DFT results

We ran r2SCAN meta-GGA on the (100) surface plane of bismuth aluminum sulfide BiAlS2 (C2/c, #15) (terminated by a half-occupied layer of Bi, with S beneath) and found that its isotropic surface stress f (tensile positive) is 0.3 N/m.
When the (100) surface of BiSbO3 (Pnnm) (ending in Bi over Sb, from the bulk band edges) is calculated with r2SCAN+rVV10, the ionization energy is 5.06 eV.
When Cr in dilute solid solution in vanadium telluride V3Te4 (C2/m, #12) is calculated with r2SCAN meta-GGA (remark: it replaces V), the solution energy E_sol at solute saturation is -0.01 eV, the ΔV is 1.6 Å³ per solute atom and the solute magnetic moment is 3.3 Bohr magnetons.
We ran r2SCAN meta-GGA on a disordered solid solution of AlxMn1−xB2 (x = 0.5) (P6/mmm, #191) and found that its mean magnitude of ms(Mn) inside atomic spheres is 3.21 Bohr magnetons.
We ran r2SCAN with HSE06 band edges on an Al substitutional on Si (Al_Si) in barium silver silicide Ba2AgSi3 (Fddd, #70) (site 32h at 0.11 0.3 0.88, in the growth that favours it most) and found that its defect formation energy E^f for a mid-gap Fermi level is 0.43 eV.
When Th2H2SeS2 (R-3m, #166) is calculated with r2SCAN+rVV10, the monolayer electron affinity χ is 4.43 eV, the layer thickness d (between outermost atomic centres) is 7.27 Å, the relaxation strain of the exfoliated layer is 0.0 %, the stacking period per layer in the parent crystal is 10.24 Å and the closest interlayer contact distance is 3.78 Å.
We ran r2SCAN+rVV10 on CoPd2Te6 (C2/m) and found that its average volume per atom is 23.9 Å³ per atom.
When a Sc substitutional on Mg (Sc_Mg) in magnesium sulfide MgS (R3m, #160) (site 3a at 0 0 0.22) is calculated with r2SCAN with HSE06 band edges (remark: further charges may be stable), the number of unpaired electrons per defect of charge +1 is 0.00 and the number of unpaired electrons per defect of charge 0 is 1.